SnGeSi2O8 (P1, #1); LDA; hole mass (harmonic mean over directions) 2.497 m_e
Sr4HgCdGe2 (R-3m), -1% biaxial strain in the (11-20) plane; PBE; volume 30.9 Å³/atom
MgZnTe2 (R3m, #160); PBEsol; hole mass (harmonic mean over directions) 0.267 m_e
ScSbSeTe2, sheet; PBEsol; lattice constant a 4.060 Å; mean distance to the nearest neighbour 2.866 Å; height between the outermost atoms 6.826 Å; shortest distance from Se to its first shell of neighbours 2.847 Å; longest distance from Se to its first shell of neighbours 3.017 Å
GaBP2 (P3m1, #156), [0001] axis strained uniaxially by +2%; GW (G0W0@PBE); theoretical band gap 0.92 eV
AuGaAsCl (I2_12_12_1, #24); PBE+D3(BJ); formation energy -0.24 eV/atom
tetragonal scheelite NaO4I, under biaxial strain of +3% in the (001) plane; PBE; lowest optical phonon at the zone centre (negative if imaginary) 89.06 cm⁻¹; mean electronic relative permittivity 3.026; long-wavelength refractive index (mean over directions) 1.740 [measured: unstrained NaO4I (H0_4, tetragonal, I41/a): refractive index 1.743 (at 589 nm, along c)]
ZrCoP (Pnma, #62); PBE; magnetic moment 0.00 μB/atom
SnGeS2 (P4/mmm, #123); PBEsol; volume 21.4 Å³/atom
HfWO5 (Pc, #7); PET-MAD-S 1.6 (machine-learned potential); volume 13.6 Å³/atom
Ga5AlN6 (R3), +1.6% uniaxial strain along [0001]; MACE-MPA-0 (machine-learned potential); volume 11.7 Å³/atom
Ti2N2O (Cmc2_1, #36); PBEsol; formation energy -1.90 eV/atom